DFT results

Crystal, Symmetry, Functional, Result
NbNiPd6, Fmmm, DFT-r2SCAN, V/N 14.6 Å³/atom
MgCoZn11, C2/m, DFT-r2SCAN, bulk modulus 91 GPa
ordered Sr0.5Ca0.5S, P4/nmm, r2SCAN+SOC, spin-orbit splitting energy Δ0 of the valence band 0.098 eV; valence-band spin splitting Δv 0.00 meV; valence-band spin-splitting constant 0.00 eV Å; spin splitting ΔCB 0.00 meV; conduction-band spin-splitting coefficient α 0.00 eV Å
LaY2Te3, P-3m1, r2SCAN+rVV10, σ_abs/V for a small spherical nanoparticle in water at λ = 400–700 nm 26 μm²/μm³; σ_abs/V for a small spherical nanoparticle in water at λ = 700–1350 nm 19 μm²/μm³
Ba3YB24, P4/mmm, DFT-r2SCAN, ρλ figure of merit along the worst transport axis 135 ×10⁻¹⁶ Ω m²
NaSrInBr4, Imma, r2SCAN+rVV10, mh* along b 0.51 m₀; a-axis hole effective mass 2.1 m₀; effective mass of holes in the c direction 35 m₀
TaW5, Cmmm, DFT-r2SCAN, rigidity modulus 142 GPa; E 367 GPa; ν 0.30; theoretical density 18.8 g/cm³; bulk modulus B 300 GPa; universal elastic anisotropy index 0.05
LuPoBr, Pmmn, r2SCAN+rVV10, 5d orbital population per Lu atom (occupied states) 1.9; 4f orbital population per Lu atom (occupied states) 14; Lu 4f-band center vs. VBM (occupied states) -5.74 eV; 6p orbital population per Po atom (occupied states) 4.5; Po 6p-band center vs. VBM (occupied states) -2.31 eV; 4p orbital population per Br atom (occupied states) 5.3
ZrCoRuIn, F-43m, DFT-r2SCAN, slope of ln(magnetic moment) vs. ln(volume) 4.02; bulk modulus B 153 GPa
MgCo6Ga6, Immm, DFT-r2SCAN, Bader volume averaged over Mg sites 5.9 Å³; Bader volume averaged over Co sites 12.8 Å³; Bader volume averaged over Ga sites 15.1 Å³
Ca2Pt4GaSi3, P-4m2, DFT-r2SCAN, rigidity modulus 20.9 GPa; E 59.6 GPa; ν 0.43; theoretical density 9.53 g/cm³; bulk modulus B 132 GPa; universal elastic anisotropy index 31
Cs2RbK2CuSb2, R-3m, r2SCAN+rVV10, electron effective mass m* 0.25 m₀